Q: What does HISS give for germanium-site yttrium in rutile GeO$_{2}$ (P4$_{2}$/mnm, No. 136) (spin magnetic moments of 2 and 1 μB in charge states +1 and 0, respectively)?
A: The ΔQ (+1/0) is 2.79 amu^½ Å and the largest shift in atomic position between the relaxed +1 and 0 charge states is 0.18 Å.

Q: What does HSE give for an interstitial H atom near the interface of Al$_{2}$SiO$_{5}$ with GaN(0001) (2.8 Å into amorphous Al$_{2}$SiO$_{5}$ from interface 2, N face (000-1) of GaN against Al$_{2}$SiO$_{5}$, bonded to 1 O at charge +1 and to 1 Al at charge -1) (remark: one site in one model; a metastable level; its depth differs with its charge; this method missed its lab check; includes rebonding)?
A: The ΔQ (0/-1) is 7.3 amu^½ Å.

Q: What does r²SCAN give for a vacant tin site in rutile SnO$_{2}$ (P4$_{2}$/mnm, No. 136) (N↑ − N↓ equivalent to 1 μB at q = -1 and 2 μB at q = -2, higher-lying local minimum at q = -1) (remark: may be a broken-symmetry spin state; one charge is never the lowest (negative U))?
A: The ΔQ (-1/-2) is 1.00 amu^½ Å and the largest shift in atomic position between the relaxed -1 and -2 charge states is 0.05 Å.

Task: estimate the HSE result for a vacancy of Ge next to interstitial O in zinc-blende SiGe (F-43m) (an ordered alloy, net spin 1 μB at charge -1 and 0 μB at charge -2) (remark: the same atoms are lower as another defect).
Answer: ΔQ (-1/-2) 2.48 amu^½ Å and largest shift in atomic position between the relaxed -1 and -2 charge states 0.14 Å

Q: What does HISS give for silicon-site carbon adjacent to silicon-site carbon in β-Si$_{3}$N$_{4}$ (P6$_{3}$/m, No. 176) (N↑ − N↓ equivalent to 0 μB at q = -2 and 1 μB at q = -3, higher-lying local minimum at q = -2) (remark: it has rearranged away from the named sites; one charge is never the lowest (negative U))?
A: The ΔQ (-2/-3) is 3.80 amu^½ Å and the largest shift in atomic position between the relaxed -2 and -3 charge states is 0.79 Å.

Q: What does HSE06+D3(BJ) give for an O vacancy near the interface of amorphous SiO2 on monolayer MoS2 (5.1 Å into the amorphous SiO2 from interface 1, at a site bonded to 2 Si) (remark: one site in one model; not converged with the cell's size; this method missed its lab check; includes rebonding)?
A: The ΔQ (+2/0) is 13.2 amu^½ Å.

Q: What does DD-r²SCAN give for Tc on In's site in bixbyite In2O3 (Ia-3) (on the In site with 6 O neighbours at a mean 2.19 Å, net spin 2 μB at charge +2 and 3 μB at charge +1, in a metastable form at charge +1)?
A: The ΔQ (+2/+1) is 2.32 amu^½ Å and the largest shift in atomic position between the relaxed +2 and +1 charge states is 0.18 Å.

Q: What does DD-r²SCAN give for oxygen-site nitrogen adjacent to indium-site tin in InGaZnO$_{4}$ (P2/m, No. 10) (ordered cations, In site: 6 O, ⟨d⟩ = 2.19 Å, O site: 1 Ga + 3 In, ⟨d⟩ = 2.15 Å, M = 1 μB (q = +3) and 2 μB (q = +2), metastable state for q = +2) (remark: it has rearranged away from the named sites; one charge is never the lowest (negative U); the pair isn't bound at some charges)?
A: The ΔQ (+3/+2) is 7.26 amu^½ Å and the largest shift in atomic position between the relaxed +3 and +2 charge states is 0.62 Å.